First-principles data

## PdNb2Te4Se2 (Cm)
r2SCAN-L results
remark: doubtful: it includes the strain energy of another functional's geometry
formation energy per atom: -0.55 eV/atom

## Sr3BiS4 (I4/mmm)
r2SCAN+SOC results
remark: doubtful: it includes the strain energy of another functional's geometry
formation energy per atom: -1.88 eV/atom

## ordered Sr3Sn0.5Ge0.5O (No. 44)
DFT (LDA) results
formation energy per atom: -1.82 eV/atom

## GdPdSn (P-62m)
BEEF-vdW results
remark: doubtful: it includes the strain energy of another functional's geometry
formation energy per atom: -0.86 eV/atom

## AlHg2CuS4 (No. 82)
DFT-HSE06 results
formation energy per atom: -0.59 eV/atom

## HfTi3S8 (R-3m)
WC results
remark: doubtful: it includes the strain energy of another functional's geometry
formation energy per atom: -1.40 eV/atom

## Mg3Au2In3Ge (Cm)
MACE-MPA-0 (machine-learned potential) results
formation energy per atom: -0.23 eV/atom

## CuCaBaO3 (No. 12)
DFT-HSE06 results
remark: doubtful: it includes the strain energy of another functional's geometry
formation energy per atom: -2.02 eV/atom

## Zn4SeS2Te (I-4)
SevenNet-l3i5 (machine-learned potential) results
formation energy per atom: -0.68 eV/atom

## Co2LiIO6 (No. 146)
DFT-PBEsol results
formation energy per atom: -1.02 eV/atom

## PdMn2Hf3 (No. 123)
DFT-r2SCAN results
formation energy per atom: -0.27 eV/atom

## germylrubidium (No. 11)
DFT-r2SCAN results
formation energy per atom: -0.19 eV/atom

## MnCo2Pt5 (Fmm2)
MACE-MPA-0 (machine-learned potential) results
formation energy per atom: -0.14 eV/atom

## Ti6CN2 (No. 136)
DFT-r2SCAN results
formation energy per atom: -1.25 eV/atom

## ordered Cs0.25K0.75VN2 (No. 115)
OFR2 results
formation energy per atom: -0.93 eV/atom

## CdK2SbH (No. 11)
DFT-PBEsol results
formation energy per atom: -0.33 eV/atom